{"compound": "hydrogen adatom on hydrogen-precovered rhodium (211) (11.2 × 10¹⁴ preadsorbed atoms/cm²)", "system": "slab cell with a surface area of 1.78 nm²", "method": "optB88-vdW//rev-vdW-DF2", "remark": "the same calculation in rev-vdW-DF2 missed its lab check on clean surfaces; the clean surface's cell may differ in width", "change in adsorption energy relative to the clean surface (positive = weaker binding) [eV]": 0.13}
{"compound": "N2O adsorbed on (111)-oriented iridium after prior adsorption of 1.9 C₅H₅ groups per nm²", "system": "slab cell with a surface area of 1.61 nm²", "method": "RPBE//rev-vdW-DF2", "remark": "the same calculation in rev-vdW-DF2 missed its lab check on clean surfaces; the layer rearranges into a lower form than its reference; the clean surface's cell may differ in width", "change in adsorption energy relative to the clean surface (positive = weaker binding) [eV]": -0.15}
{"compound": "CH2OH adsorbed on the (0001) face of ruthenium after preadsorption of 1.9 C5H4CH3 groups per nm²", "system": "slab cell with a surface area of 1.59 nm²", "method": "optB88-vdW//rev-vdW-DF2", "remark": "the same calculation in rev-vdW-DF2 missed its lab check on clean surfaces; the clean surface's cell may differ in width", "change in adsorption energy relative to the clean surface (positive = weaker binding) [eV]": 0.02}